Q: What does BEEF-vdW give for Rh5InAl4 (P4/mmm)?
A: The density of states N(E) averaged over approximately E_F ± 0.2 eV is 0.277 states/eV per atom.

Q: What does PBEsol give for Ag2HfSO6 (Fm-3m) (at 2.5 GPa)?
A: The atomic volume is 10.3 Å³/atom.

Q: What does r²SCAN give for CrPd3Rh5 (Imm2) (remark: doubtful)?
A: The ρ is 11.56 g/cm3, the average nearest-neighbor distance is 2.676 Å, the unit cell dimension a is 3.818 Å, the cell length b is 8.160 Å, the lattice constant c is 8.167 Å and the average distance from the Cr site to its 12 nearest neighbors is 2.703 Å.

Task: estimate the PET-OMat-S (machine-learned potential) result for Ti6AgIn (Pm-3) (at 1.5 GPa).
Answer: atomic volume 17.3 Å³/atom

Task: estimate the BEEF-vdW result for ordered La₄WTe₂Se₀.₅S₀.₅ (C2/m, monoclinic).
Answer: formation energy -0.97 eV per atom

Task: estimate the PBE0 result for ordered Zn₀.₈₇₅Hg₀.₁₂₅Se₀.₈₇₅Te₀.₁₂₅ (P3m1, trigonal).
Answer: calculated bandgap energy 1.77 eV

Q: What does HSE06 give for ordered Y₂Hf₁.₅Ti₁.₅O₉ (Cm, monoclinic)?
A: The calculated bandgap energy is 4.11 eV.

Task: estimate the HSE06 result for V₃Cr₃Sb₂ (R32, rhombohedral).
Answer: calculated bandgap energy 0.00 eV